Simulation summary

Ga(tBu)3 adsorbed on hydroxylated α-Al2O3(0001), with 15.3 bridging OH per nm², coverage 0.73 per nm², intact by r²SCAN+rVV10 (remark: not checked against measurements) → adsorption energy, defined as E(adsorbate/surface) − E(surface) − E(free adsorbate) -0.92 eV
hexafluoroacetylacetone (enol) adsorbed on bare InP(110), adsorbed without dissociation, 0.68/nm² by HSE06-D3//r²SCAN+rVV10 (remark: the same calculation in r2SCAN+rVV10 missed its lab check) → adsorption energy, defined as E(adsorbate/surface) − E(surface) − E(free adsorbate) -1.24 eV
O₂ on pristine cubic (bixbyite) In₂O₃(111), adsorbed without dissociation, 0.56/nm² by RPBE-D3//r²SCAN+rVV10 (remark: not checked against measurements) → adsorption energy, defined as E(adsorbate/surface) − E(surface) − E(free adsorbate) -0.14 eV
CF₄/wz-ZnO(101̄0), hydroxylated (terminal OH: 3.0 nm⁻², bridging OH: 3.0 nm⁻², H₂O: 3.0 nm⁻²), adsorbed without dissociation, 0.75/nm² by rev-vdW-DF2//r²SCAN+rVV10 (remark: not checked against measurements) → adsorption energy, defined as E(adsorbate/surface) − E(surface) − E(free adsorbate) -0.20 eV
SiCl₄ adsorbate on clean α-quartz SiO₂(0001), siloxane-terminated, adsorbed without dissociation, 0.70/nm² by CCSD(T)-corrected RPA+rSE//r²SCAN+rVV10 (remark: not checked against measurements) → adsorption energy, defined as E(adsorbate/surface) − E(surface) − E(free adsorbate) -0.30 eV
F adatom on Cl-terminated Si(111) (one Cl per top-layer Si atom), 0.87 adsorbates per nm² by r²SCAN+rVV10 (remark: not checked against measurements; a bond of the surface opens) → adsorption energy, defined as E(adsorbate/surface) − E(surface) − E(free adsorbate) -2.92 eV, adsorption energy relative to ½ F₂ -2.05 eV
N(CH3)3 adsorbed on Ni-terminated δ-Ni2Si(100) (axes b < a < c) by optB88-vdW//rev-vdW-DF2 (remark: the same calculation in rev-vdW-DF2 missed its lab check) → energy of adsorption (negative = exothermic) -1.57 eV, energy of formation from CH₄(g), NH₃(g) and H₂(g) 1.04 eV
pyridine adsorbed on bare β-Si3N4(0001), coverage 0.67 per nm², intact by RPBE-D3//r²SCAN+rVV10 (remark: not checked against measurements; the surface is metastable, as it has a lower form) → adsorption energy, defined as E(adsorbate/surface) − E(surface) − E(free adsorbate) -3.94 eV
H2 adsorbed on Ru(0001) precovered with 1.3 dmbd per nm², 1.59 nm² cell, dmbd: 2,3-dimethylbutadiene by rev-vdW-DF2 (remark: this method missed its lab check on clean surfaces) → energy of adsorption (negative = exothermic) -0.47 eV
SiMe3(OMe) adsorbed on hydroxylated anatase TiO2(001), with 4.7 terminal OH per nm², coverage 0.78 per nm², intact by RPBE-D3//r²SCAN+rVV10 (remark: not checked against measurements; the real surface's reconstruction is left out) → adsorption energy, defined as E(adsorbate/surface) − E(surface) − E(free adsorbate) -0.89 eV
trimethylindium (TMI) on pristine AlN(101̄0), adsorbed without dissociation, 1.08/nm² by r²SCAN+rVV10 (remark: not checked against measurements; partly dissociated, with a bond stretched by over 18%; at best metastable, as a reacted form is lower in r2SCAN+rVV10) → adsorption energy, defined as E(adsorbate/surface) − E(surface) − E(free adsorbate) -2.60 eV
MeOH adsorbed on bare monoclinic WO3(001), adsorbed without dissociation, 0.92/nm² by ωB97M-V//r²SCAN+rVV10 → adsorption energy, defined as E(adsorbate/surface) − E(surface) − E(free adsorbate) -1.34 eV
ZrCl4 adsorbed on bare monoclinic HfO2(-111), coverage 0.76 per nm², intact by RPBE-D3//r²SCAN+rVV10 (remark: not checked against measurements; partly dissociated, with a bond stretched by over 18%) → adsorption energy, defined as E(adsorbate/surface) − E(surface) − E(free adsorbate) -2.52 eV
SiH₂Cl₂ adsorbed on the Br-precovered Si-terminated C54-TiSi₂(111) surface (8.8 Br/nm²), slab cell with a surface area of 1.36 nm² by r²SCAN+rVV10//rev-vdW-DF2 (remark: the same calculation in rev-vdW-DF2 missed its lab check on clean surfaces; the surface itself rearranges; the layer rearranges into a lower form than its reference; the search may have missed a lower arrangement of the layer; may include a further rebuilding of the surface; the layer is metastable) → energy of adsorption (negative = exothermic) -0.32 eV
RuCpEt(CO)2 adsorbed on TiN(111), with a full layer of O in the places of the next N, and H on one O in three, adsorbed without dissociation, 1.08/nm² by vdW-DF2 (remark: not checked against measurements; an idealized termination) → adsorption energy, defined as E(adsorbate/surface) − E(surface) − E(free adsorbate) -0.78 eV
H2O adsorbed on bare bixbyite Y2O3(111), coverage 0.52 per nm², intact by RPBE-D3//r²SCAN+rVV10 (remark: at best metastable, as a reacted form is lower in r2SCAN+rVV10) → adsorption energy, defined as E(adsorbate/surface) − E(surface) − E(free adsorbate) -0.81 eV
WCl₅(ads) on bare monoclinic-phase ZrO₂(1̄11), adsorbed without dissociation, 0.75/nm² by r²SCAN+rVV10 (remark: not checked against measurements; at best metastable, as a reacted form is lower in r2SCAN+rVV10) → adsorption energy, defined as E(adsorbate/surface) − E(surface) − E(free adsorbate) -3.68 eV
BF₃/freestanding 1L-MoS₂ with V_S in the top S plane at a concentration of 1 per 16 sites of that plane, adsorbed without dissociation, 0.72/nm² by HSE06-D3//r²SCAN+rVV10 (remark: not checked against measurements) → adsorption energy, defined as E(adsorbate/surface) − E(surface) − E(free adsorbate) -0.25 eV
AlI adsorbed on the Mo(111) surface by optB88-vdW//rev-vdW-DF2 (remark: the same calculation in rev-vdW-DF2 missed its lab check) → energy of adsorption (negative = exothermic) -3.71 eV, formation energy E_f with respect to solid aluminum and gaseous HI and H₂ -3.39 eV
MoO₂Cl₂ adsorbed on (112)-oriented, Si-terminated tetragonal MoSi₂ after predeposition of 16.9 Si atoms per nm², slab cell with a surface area of 1.24 nm² by RPBE//rev-vdW-DF2 (remark: the same calculation in rev-vdW-DF2 missed its lab check on clean surfaces; the surface itself rearranges; the layer rearranges into a lower form than its reference; the layer has a lower arrangement that the search missed) → energy of adsorption (negative = exothermic) -0.96 eV
TaF₅ adsorption complex on clean Ir(111), adsorbed without dissociation, 0.98/nm² by r²SCAN+rVV10 (remark: this method missed its lab check; counts from the monomer, though the vapour can be largely dimers) → adsorption energy, defined as E(adsorbate/surface) − E(surface) − E(free adsorbate) -0.96 eV
SiCl3N(CH3)2 adsorbed on Si-terminated MnP-type RhSi(011) (axes b < a < c) by r²SCAN+rVV10//rev-vdW-DF2 (remark: the same calculation in rev-vdW-DF2 missed its lab check) → energy of adsorption (negative = exothermic) -1.19 eV, ΔE_f (references: CH₄(g), NH₃(g), SiH₄(g), HCl(g), H₂(g)) -2.19 eV
HfCp2Me2 adsorbed on bare α-MoO3(010), adsorbed without dissociation, 0.77/nm² by rev-vdW-DF2//r²SCAN+rVV10 (remark: not checked against measurements; partly dissociated, with a bond stretched by over 18%; the gap nearly closes, so it's sensitive to the cell and method; at best metastable, as a reacted form is lower in r2SCAN+rVV10) → adsorption energy, defined as E(adsorbate/surface) − E(surface) − E(free adsorbate) -1.25 eV
SiHMe3 adsorbed on a free sheet of graphene, adsorbed without dissociation, 0.77/nm² by rev-vdW-DF2//r²SCAN+rVV10 (remark: not checked against measurements) → adsorption energy, defined as E(adsorbate/surface) − E(surface) − E(free adsorbate) -0.33 eV
AlH₃(N(CH₃)₃)/Al₃Ta(110) (Al-terminated) by RPBE//rev-vdW-DF2 (remark: the same calculation in rev-vdW-DF2 missed its lab check) → energy of adsorption (negative = exothermic) -0.76 eV, ΔE_form (ref. Al(s), CH₄(g), NH₃(g), H₂(g)) 2.61 eV
RhCp(CO)2 adsorbed on Rh(111) precovered with 3.8 NH per nm², slab cell with a surface area of 1.57 nm² by RPBE//rev-vdW-DF2 (remark: the same calculation in rev-vdW-DF2 missed its lab check on clean surfaces) → energy of adsorption (negative = exothermic) -0.95 eV
CH₃NHCHCH₂ adsorbed on the Ni(111) surface by optB88-vdW//rev-vdW-DF2 (remark: the same calculation in rev-vdW-DF2 missed its lab check) → energy of adsorption (negative = exothermic) -1.52 eV, energy of formation from CH₄(g), NH₃(g) and H₂(g) 2.05 eV
SiI3N(C(CH3)(NCH3))(CH3) adsorbed on Ru/Si-terminated CsCl-type RuSi(110) by r²SCAN+rVV10//rev-vdW-DF2 (remark: the same calculation in rev-vdW-DF2 missed its lab check; a lower, chelated state may have been missed) → energy of adsorption (negative = exothermic) -1.32 eV, ΔE_f (references: CH₄(g), NH₃(g), SiH₄(g), HI(g), H₂(g)) 1.02 eV
SiBr2 adsorbed on Si-terminated TiSi(210) (axes b < c < a) by RPBE//rev-vdW-DF2 (remark: the same calculation in rev-vdW-DF2 missed its lab check) → energy of adsorption (negative = exothermic) -1.63 eV, energy of formation from HBr(g), SiH₄(g) and H₂(g) -1.76 eV
clean beta-phase Ga₂O₃(010) substrate after BF₃ adsorption, adsorbed without dissociation, 0.73/nm² by rev-vdW-DF2//r²SCAN+rVV10 (remark: not checked against measurements; the surface is metastable, as it has a lower form) → adsorption energy, defined as E(adsorbate/surface) − E(surface) − E(free adsorbate) -2.06 eV
HfCp2Cl2 adsorbed on bare β-Mo2N(001), coverage 0.69 per nm², intact by r²SCAN+rVV10 (remark: this method missed its lab check; the surface is metastable, as it has a lower form; at best metastable, as a reacted form is lower in r2SCAN+rVV10) → adsorption energy, defined as E(adsorbate/surface) − E(surface) − E(free adsorbate) -2.12 eV
TiCl₄-adsorbed slab of hydroxylated tetragonal SrTiO₃(001), SrO-ended, with 3.3/nm² OH bridging pairs of Sr and 3.3/nm² lattice OH, adsorbed without dissociation, 0.83/nm² by HSE06-D3//r²SCAN+rVV10 (remark: not checked against measurements; the real surface's reconstruction is left out; the surface is metastable, as it has a lower form; a bond of the surface opens) → adsorption energy, defined as E(adsorbate/surface) − E(surface) − E(free adsorbate) -4.00 eV